First-principles data

GeO4Ti (Cmmm), +1% biaxial (010) strain at constant perpendicular cell length | GGA-PBEsol | average distance from each atom to its closest neighbor 1.926 Å | shortest O nearest-neighbour distance 1.907 Å | longest O bond length in the first coordination shell 1.990 Å
cadmium manganese selenide CdMnSe2 (Cm), ε = +2.25% along [001], all other strain components zero | GGA-PBEsol | average distance from each atom to its closest neighbor 2.537 Å | shortest Cd nearest-neighbour distance 2.627 Å | longest Cd bond length in the first coordination shell 2.662 Å
SnSi3 (P-4m2), +3.6% shear strain between [001] and [100] | GGA-PBEsol | average distance from each atom to its closest neighbor 2.419 Å | shortest Si nearest-neighbour distance 2.373 Å | longest Si bond length in the first coordination shell 2.573 Å
Br2I2InLi (P2/m), +2% biaxial (100) strain at constant perpendicular cell length | PBE+D3(BJ) | average distance from each atom to its closest neighbor 2.791 Å | shortest I nearest-neighbour distance 2.968 Å | longest I bond length in the first coordination shell 2.969 Å
calcium cadmium tin sulfide Ca2CdSnS4 (P4/mmm), cell parameters taken from Ca2CdZnS4 | GGA-PBE | average distance from each atom to its closest neighbor 2.772 Å | average nearest-neighbor distance at the 6-coordinate Sn site 2.773 Å
FNb4O5Rb (P4/mmm), cell parameters taken from KNb4O5F | r²SCAN | average distance from each atom to its closest neighbor 2.172 Å | average nearest-neighbor distance at the 12-coordinate Rb site 2.951 Å
Al2NP (P3m1), cell parameters taken from Ga2NP | GGA-PBE | average distance from each atom to its closest neighbor 2.079 Å | average distance from the Al site to its first coordination shell 2.165 Å
MgCdZn2Te4 (Cm), +2.25% biaxial strain in the (001) plane, other dimensions held | GGA-PBE | average distance from each atom to its closest neighbor 2.754 Å | shortest Te nearest-neighbour distance 2.706 Å | longest Te bond length in the first coordination shell 2.903 Å
BaZrS3 (Pnma), on the lattice of BaZrSe3 | r²SCAN | average distance from each atom to its closest neighbor 2.713 Å | average distance from the S site to its first coordination shell 2.633 Å
NiBi2S2Te2, sheet | GGA-PBE | average distance from each atom to its closest neighbor 2.774 Å | height difference Δz between the highest and lowest atoms 9.952 Å | lattice parameter a 4.072 Å | average nearest-neighbor distance at the 6-coordinate Ni site 2.661 Å
Cs5RbBr6 (P2/m), on the lattice of Cs5RbI6 | GGA-PBE | average distance from each atom to its closest neighbor 3.957 Å | average distance from the Br site to its first coordination shell 4.219 Å
vanadium tungsten chromium nitride V2WCrN2 (P4mm), cell parameters taken from Nb2WCrN2 | GGA-PBE (remark: doubtful) | average distance from each atom to its closest neighbor 2.074 Å | average nearest-neighbor distance at the 5-coordinate V site 2.176 Å
ordered SrZr0.5Ti0.5O3 (Fm-3m), cell parameters taken from Ba2ZrTiO6 | GGA-PBEsol | average distance from each atom to its closest neighbor 2.176 Å | average nearest-neighbor distance at the 12-coordinate Sr site 2.888 Å
CaMg2Sb2 (P-3m1), +1% uniaxial strain along [11-20], other dimensions held | GGA-PBE | average distance from each atom to its closest neighbor 2.955 Å | shortest Ca nearest-neighbour distance 3.279 Å | longest Ca bond length in the first coordination shell 3.297 Å
sodium gold lead germanide Na2Au2PbGe (Cm), +4.5% biaxial (001) strain at constant perpendicular cell length | GGA-PBE | average distance from each atom to its closest neighbor 2.882 Å | shortest Pb nearest-neighbour distance 2.913 Å | longest Pb bond length in the first coordination shell 3.102 Å
WMoS2Se2, sheet, +1.5% biaxial strain in its plane | GGA-PBEsol | average distance from each atom to its closest neighbor 2.444 Å | height difference Δz between the highest and lowest atoms 3.330 Å | shortest W nearest-neighbour distance 2.410 Å | longest W bond length in the first coordination shell 2.529 Å